Task: estimate the r²SCAN result for SrRuIrGa2 (I-4m2).
Answer: density of states within about 0.2 eV of the Fermi level 0.650 states/eV per atom, Drude plasma energy (mean over directions) 3.691 eV, Drude plasma energy (in the basal plane) 4.191 eV, Drude plasma energy (along c) 2.397 eV, resistivity times mean free path, ρλ (mean over directions) 16.11 10⁻¹⁶ Ω m² and resistivity times mean free path, ρλ (in the basal plane) 12.82 10⁻¹⁶ Ω m²

Q: What does MEAM (force field) give for V5Ni (Cmmm) (pressurized to 3 GPa) (remark: without LO-TO splitting)?
A: The highest zone-center phonon frequency is 338 cm-1.

Q: What does r2SCAN+D3(BJ) give for CsTiO6I (P312)?
A: The computed band gap is 2.53 eV.

Q: What does rVV10 give for Ti2SnS5Se (P3m1)?
A: The volume is 21.5 Å³/atom.

Task: estimate the GGA-PBEsol result for RbAgF5 (C2/m).
Answer: computed band gap 0.00 eV

Task: estimate the r²SCAN result for VFeSb (P63/mmc).
Answer: density of states within about 0.2 eV of the Fermi level 1.210 states/eV per atom

Task: estimate the GGA-PBEsol result for Fr5HF4 (I4/m).
Answer: elastic constant C13 10.11 GPa, elastic constant C33 40.76 GPa, elastic constant C44 6.78 GPa, Poisson's ratio (Hill average) 0.299, longitudinal speed of sound in a polycrystal 2.203 km/s and transverse speed of sound in a polycrystal 1.179 km/s

Task: estimate the r²SCAN result for Pd4CuGaP (P4/mmm).
Answer: volume 14.4 Å³/atom

Task: estimate the LDA result for VZn2Ga (P4/mmm).
Answer: volume 13.1 Å³/atom

Task: estimate the HISS result for Ge-II.
Answer: density of states within about 0.4 eV of the Fermi level 0.325 states/eV per atom

Q: What does WC give for full-Heusler TaFe2Al?
A: The computed smallest direct gap is 0.314 eV.

Q: What does HSE give for Ba3Mg3SbAs2H3 (R3)?
A: The computed band gap is 2.37 eV.

Q: What does r2SCAN+SOC give for Ga4P3N (Pm-3m) (remark: doubtful: the cell and its end members may not have kept one structure)?
A: The energy of mixing from GaN and GaP in the Fm-3m structure is 279.1 meV/atom.

Task: estimate the HSE result for AgBS2 (C2/m).
Answer: computed band gap 0.00 eV

Task: estimate the PET-OMat-S (machine-learned potential) result for TiV2MoO6 (R3) (under biaxial strain of -2.4% in the (11-20) plane) (remark: without LO-TO splitting).
Answer: highest zone-center phonon frequency 641 cm-1

Task: estimate the GGA-PBEsol result for cubic BaSnO3 (Pm-3m).
Answer: shear modulus (Hill average) 96.32 GPa, Young's modulus (Hill average) 238.3 GPa, elastic constant C11 284.0 GPa, elastic constant C12 84.52 GPa and elastic constant C44 94.11 GPa
As measured, it has a shear modulus of 99.9 GPa (cubic, ceramic, 298 K, about 95% dense) and a Young's modulus of 244 GPa (ceramic, 298 K, 95% dense).